{"compound": "antipolar o-phase of HfO₂ with space group P 2_1/b 2_1/c 2_1/a (Pbca)", "system": "coherent with the (001) plane of the polar phase at +2% biaxial strain, in its own most stable orientation", "method": "DFT (LDA)", "remark": "not checked against measurements", "relative energy (polar Pca2_1 film = 0) [meV per formula unit]": -27.8}
{"compound": "antipolar Pbca-ZrO₂ with 3.12% of the host cations replaced by calcium and 1.56% of the oxygen sites left vacant to compensate", "system": "coherent with the (111) plane of the polar phase at +3% biaxial strain, in its own most stable orientation, one SQS supercell (Zr₃₁CaO₆₃)", "method": "DFT (LDA)", "remark": "not checked against measurements", "relative energy (polar Pca2_1 film = 0) [meV per formula unit]": 6.9}
{"compound": "tetragonal P42/nmc ZrO₂ with Gd substituting 6.25% of the cation sites and charge-compensating vacancies on 1.56% of the O sites", "system": "coherent with the (111) plane of the polar phase at +1% biaxial strain, in its own most stable orientation, one SQS supercell (Zr₃₀Gd₂O₆₃)", "method": "DFT-PBEsol", "remark": "the same calculation in r2SCAN+rVV10 missed its lab check", "relative energy (polar Pca2_1 film = 0) [meV per formula unit]": -2.1}
{"compound": "antipolar Pbca-HfO₂ with 6.25% of the host cations replaced by silicon", "system": "coherent with the (111) plane of the polar phase at +2% biaxial strain, in its own most stable orientation, one SQS supercell (Hf₃₀Si₂O₆₄)", "method": "DFT (LDA)", "remark": "not checked against measurements; the polar phase is strongly distorted", "relative energy (polar Pca2_1 film = 0) [meV per formula unit]": 32.2}
{"compound": "Al-doped m-ZrO₂ (P21/c), 6.25 cat% Al, with 1.56% compensating O vacancies", "system": "coherent with the (001) plane of the polar phase at +1% biaxial strain, in its own most stable orientation, one SQS supercell (Zr₃₀Al₂O₆₃)", "method": "r²SCAN+rVV10", "remark": "not checked against measurements", "relative energy (polar Pca2_1 film = 0) [meV per formula unit]": -28.0}
{"compound": "La-doped m-Hf₀.₅Zr₀.₅O₂ (P21/c), 6.25 cat% La, with 1.56% compensating O vacancies", "system": "coherent with the (111) plane of the polar phase at +3% biaxial strain, in its own most stable orientation, one SQS supercell (Hf₁₅Zr₁₅La₂O₆₃)", "method": "r²SCAN+rVV10", "remark": "not checked against measurements", "relative energy (polar Pca2_1 film = 0) [meV per formula unit]": -34.3}
{"compound": "Ti-alloyed polar Pca2₁ Hf₀.₅Zr₀.₅O₂ with Ti on 6.25% of cation sites", "system": "coherent with the (001) plane of the polar phase at -1% biaxial strain, in its own most stable orientation, one SQS supercell (Hf₁₅Zr₁₅Ti₂O₆₄)", "method": "DFT-PBEsol", "remark": "not checked against measurements", "relative energy (polar Pca2_1 film = 0) [meV per formula unit]": 0.0}
{"compound": "antipolar Pbca-ZrO₂ with 6.25% of the host cations replaced by yttrium and 1.56% of the oxygen sites left vacant to compensate", "system": "coherent with the (111) plane of the polar phase at 0% biaxial strain, in its own most stable orientation, one SQS supercell (Zr₃₀Y₂O₆₃)", "method": "HSE06 on r²SCAN+rVV10 geometries", "remark": "not checked against measurements", "relative energy (polar Pca2_1 film = 0) [meV per formula unit]": -2.6}
{"compound": "antipolar orthorhombic (Pbca) Hf0.5Zr0.5O2 with Sc on 6.25% of the cation sites and compensating vacancies on 1.56% of the O sites", "system": "clamped to the polar phase's (001) plane at 0% biaxial strain, in its own lowest orientation, one quasi-random Hf15Zr15Sc2O63 cell", "method": "HSE06 on r²SCAN+rVV10 geometries", "remark": "not checked against measurements", "relative energy (polar Pca2_1 film = 0) [meV per formula unit]": -5.4}
{"compound": "monoclinic (P21/c) Hf0.5Zr0.5O2 with uncompensated vacancies on 1.56% of the O sites", "system": "clamped to the polar phase's (001) plane at -2% biaxial strain, in its own lowest orientation, one quasi-random Hf16Zr16O63 cell", "method": "DFT (LDA)", "remark": "not checked against measurements", "relative energy (polar Pca2_1 film = 0) [meV per formula unit]": -28.1}
{"compound": "vacancy-compensated Sc-doped Pca2₁ ZrO₂, Sc on 6.25% of cation sites and vacancies on 1.56% of O sites", "system": "coherent with the (001) plane of the polar phase at +2% biaxial strain, in its own most stable orientation, one SQS supercell (Zr₃₀Sc₂O₆₃)", "method": "HSE06 on r²SCAN+rVV10 geometries", "remark": "not checked against measurements", "relative energy (polar Pca2_1 film = 0) [meV per formula unit]": -14.4}
{"compound": "tetragonal P42/nmc Hf₀.₅Zr₀.₅O₂ with Ca substituting 3.12% of the cation sites and charge-compensating vacancies on 1.56% of the O sites", "system": "coherent with the (001) plane of the polar phase at -1% biaxial strain, in its own most stable orientation, one SQS supercell (Zr₁₆Hf₁₅CaO₆₃)", "method": "r²SCAN+rVV10", "remark": "this method missed its lab check", "relative energy (polar Pca2_1 film = 0) [meV per formula unit]": 36.6}
{"compound": "Ba-doped m-ZrO₂ (P21/c), 3.12 cat% Ba, with 1.56% compensating O vacancies", "system": "coherent with the (111) plane of the polar phase at +1% biaxial strain, in its own most stable orientation, one SQS supercell (Zr₃₁BaO₆₃)", "method": "DFT-r2SCAN", "remark": "not checked against measurements", "relative energy (polar Pca2_1 film = 0) [meV per formula unit]": 21.3}
{"compound": "polar orthorhombic (Pca21) HfO2 with Sc on 6.25% of the cation sites and compensating vacancies on 1.56% of the O sites", "system": "clamped to the polar phase's (001) plane at -3% biaxial strain, in its own lowest orientation, one quasi-random Hf30Sc2O63 cell", "method": "DFT-PBEsol", "remark": "not checked against measurements", "relative energy (polar Pca2_1 film = 0) [meV per formula unit]": -61.2}
{"compound": "tetragonal (P42/nmc) Hf0.5Zr0.5O2 with Ce on 6.25% of the cation sites", "system": "clamped to the polar phase's (001) plane at -2% biaxial strain, in its own lowest orientation, one quasi-random Hf15Zr15Ce2O64 cell", "method": "r²SCAN+rVV10", "remark": "this method missed its lab check", "relative energy (polar Pca2_1 film = 0) [meV per formula unit]": 33.1}
{"compound": "antipolar Pbca-Hf₀.₅Zr₀.₅O₂ with 6.25% of the host cations replaced by germanium", "system": "coherent with the (001) plane of the polar phase at +2% biaxial strain, in its own most stable orientation, one SQS supercell (Hf₁₅Zr₁₅Ge₂O₆₄)", "method": "DFT (LDA)", "remark": "not checked against measurements", "relative energy (polar Pca2_1 film = 0) [meV per formula unit]": 15.1}
{"compound": "tetragonal P42/nmc ZrO₂ with Sr substituting 3.12% of the cation sites and charge-compensating vacancies on 1.56% of the O sites", "system": "coherent with the (111) plane of the polar phase at +3% biaxial strain, in its own most stable orientation, one SQS supercell (Zr₃₁SrO₆₃)", "method": "DFT-r2SCAN", "remark": "the same calculation in r2SCAN+rVV10 missed its lab check; the tetragonal cell is distorted, and is tetragonal only on average", "relative energy (polar Pca2_1 film = 0) [meV per formula unit]": -6.2}
{"compound": "Mg-doped m-Hf₀.₅Zr₀.₅O₂ (P21/c), 3.12 cat% Mg, with 1.56% compensating O vacancies", "system": "coherent with the (001) plane of the polar phase at 0% biaxial strain, in its own most stable orientation, one SQS supercell (Zr₁₆Hf₁₅MgO₆₃)", "method": "DFT (LDA)", "remark": "not checked against measurements", "relative energy (polar Pca2_1 film = 0) [meV per formula unit]": -37.0}
{"compound": "vacancy-compensated Al-doped Pca2₁ Hf₀.₅Zr₀.₅O₂, Al on 6.25% of cation sites and vacancies on 1.56% of O sites", "system": "coherent with the (001) plane of the polar phase at -1% biaxial strain, in its own most stable orientation, one SQS supercell (Hf₁₅Zr₁₅Al₂O₆₃)", "method": "r²SCAN+rVV10", "remark": "not checked against measurements", "relative energy (polar Pca2_1 film = 0) [meV per formula unit]": 0.0}
{"compound": "vacancy-compensated Ga-doped Pca2₁ Hf₀.₅Zr₀.₅O₂, Ga on 6.25% of cation sites and vacancies on 1.56% of O sites", "system": "coherent with the (001) plane of the polar phase at +1% biaxial strain, in its own most stable orientation, one SQS supercell (Hf₁₅Zr₁₅Ga₂O₆₃)", "method": "DFT (LDA)", "remark": "not checked against measurements", "relative energy (polar Pca2_1 film = 0) [meV per formula unit]": -4.6}
{"compound": "Al-doped m-HfO₂ (P21/c), 6.25 cat% Al, with 1.56% compensating O vacancies", "system": "coherent with the (001) plane of the polar phase at -2% biaxial strain, in its own most stable orientation, one SQS supercell (Hf₃₀Al₂O₆₃)", "method": "DFT (LDA)", "remark": "not checked against measurements", "relative energy (polar Pca2_1 film = 0) [meV per formula unit]": -35.3}
{"compound": "monoclinic (P21/c) HfO2 with Ba on 3.12% of the cation sites and compensating vacancies on 1.56% of the O sites", "system": "clamped to the polar phase's (001) plane at -2% biaxial strain, in its own lowest orientation, one quasi-random Hf31BaO63 cell", "method": "DFT-r2SCAN", "remark": "not checked against measurements", "relative energy (polar Pca2_1 film = 0) [meV per formula unit]": -35.7}
{"compound": "antipolar orthorhombic (Pbca) Hf0.5Zr0.5O2 with Si on 6.25% of the cation sites", "system": "clamped to the polar phase's (111) plane at -2% biaxial strain, in its own lowest orientation, one quasi-random Hf15Zr15Si2O64 cell", "method": "DFT-r2SCAN", "remark": "not checked against measurements", "relative energy (polar Pca2_1 film = 0) [meV per formula unit]": 13.9}
{"compound": "monoclinic (P21/c) ZrO2 with Ce on 6.25% of the cation sites", "system": "clamped to the polar phase's (001) plane at 0% biaxial strain, in its own lowest orientation, one quasi-random Zr30Ce2O64 cell", "method": "DFT-r2SCAN", "remark": "not checked against measurements", "relative energy (polar Pca2_1 film = 0) [meV per formula unit]": -29.8}
{"compound": "tetragonal P42/nmc Hf₀.₅Zr₀.₅O₂ with Gd substituting 6.25% of the cation sites and charge-compensating vacancies on 1.56% of the O sites", "system": "coherent with the (001) plane of the polar phase at +1% biaxial strain, in its own most stable orientation, one SQS supercell (Hf₁₅Zr₁₅Gd₂O₆₃)", "method": "DFT-PBEsol", "remark": "the same calculation in r2SCAN+rVV10 missed its lab check; the tetragonal cell is distorted, and is tetragonal only on average", "relative energy (polar Pca2_1 film = 0) [meV per formula unit]": 25.4}
{"compound": "tetragonal P42/nmc ZrO₂ with Mg substituting 3.12% of the cation sites and charge-compensating vacancies on 1.56% of the O sites", "system": "coherent with the (111) plane of the polar phase at +2% biaxial strain, in its own most stable orientation, one SQS supercell (Zr₃₁MgO₆₃)", "method": "r²SCAN+rVV10", "remark": "this method missed its lab check; the tetragonal cell is distorted, and is tetragonal only on average", "relative energy (polar Pca2_1 film = 0) [meV per formula unit]": 4.8}
{"compound": "P42/nmc-phase Hf₀.₅Zr₀.₅O₂ (tetragonal)", "system": "coherent with the (001) plane of the polar phase at -1% biaxial strain, in its own most stable orientation, one SQS supercell (Hf₁₆Zr₁₆O₆₄)", "method": "HSE06 on r²SCAN+rVV10 geometries", "remark": "the same calculation in r2SCAN+rVV10 missed its lab check", "relative energy (polar Pca2_1 film = 0) [meV per formula unit]": 53.1}
{"compound": "Ge-alloyed polar Pca2₁ ZrO₂ with Ge on 6.25% of cation sites", "system": "coherent with the (001) plane of the polar phase at -1% biaxial strain, in its own most stable orientation, one SQS supercell (Zr₃₀Ge₂O₆₄)", "method": "HSE06 on r²SCAN+rVV10 geometries", "remark": "not checked against measurements", "relative energy (polar Pca2_1 film = 0) [meV per formula unit]": 0.0}
{"compound": "tetragonal P42/nmc HfO₂ with Ca substituting 3.12% of the cation sites and charge-compensating vacancies on 1.56% of the O sites", "system": "coherent with the (111) plane of the polar phase at -3% biaxial strain, in its own most stable orientation, one SQS supercell (Hf₃₁CaO₆₃)", "method": "DFT-PBEsol", "remark": "the same calculation in r2SCAN+rVV10 missed its lab check; the tetragonal cell is distorted, and is tetragonal only on average", "relative energy (polar Pca2_1 film = 0) [meV per formula unit]": -31.3}
{"compound": "tetragonal P42/nmc Hf₀.₅Zr₀.₅O₂ with Y substituting 6.25% of the cation sites and charge-compensating vacancies on 1.56% of the O sites", "system": "coherent with the (111) plane of the polar phase at +1% biaxial strain, in its own most stable orientation, one SQS supercell (Hf₁₅Zr₁₅Y₂O₆₃)", "method": "r²SCAN+rVV10", "remark": "this method missed its lab check; the tetragonal cell is distorted, and is tetragonal only on average", "relative energy (polar Pca2_1 film = 0) [meV per formula unit]": 16.5}
{"compound": "polar orthorhombic (Pca21) HfO2 with Mg on 3.12% of the cation sites and compensating vacancies on 1.56% of the O sites", "system": "clamped to the polar phase's (001) plane at -1% biaxial strain, in its own lowest orientation, one quasi-random Hf31MgO63 cell", "method": "DFT-PBEsol", "remark": "not checked against measurements", "relative energy (polar Pca2_1 film = 0) [meV per formula unit]": 0.0}
{"compound": "Ce-alloyed polar Pca2₁ HfO₂ with Ce on 6.25% of cation sites", "system": "coherent with the (001) plane of the polar phase at 0% biaxial strain, in its own most stable orientation, one SQS supercell (Hf₃₀Ce₂O₆₄)", "method": "DFT-r2SCAN", "remark": "not checked against measurements", "relative energy (polar Pca2_1 film = 0) [meV per formula unit]": 0.0}